Computed values

1. Li2GeTeO6 (R3): LDA direction-averaged hole mass mh (harmonic mean) 2.071 m_e
2. ordered Ge0.5Sn0.5TaC (P3m1): PBE volume per atom 17 A^3/atom
3. hexagonal La2O2S (P-3m1), +2.4% axial strain in the [0001] direction: LDA calculated E_gap 2.7 eV
4. Ta4MoN4Cl4 (P3m1): LAK N(E) within ~0.4 eV of EF 0.417 states/eV per atom